| crystal | symmetry | theory | Debye temperature Θ_D from the average sound velocity [K] |
|---|---|---|---|
| MnRhCoGa | F-43m, #216 | PBEsol | 446.6 |
| MgCuAgI4 | I-4 | HSE06 | 122.0 |
| Na2LiNb3Rh3In3 | Imm2, #44 | r2SCAN | 351.8 |
| Mg3HfTi2Pd6 | Cmmm, #65 | MACE-MPA-0 (machine-learned potential) | 237.8 |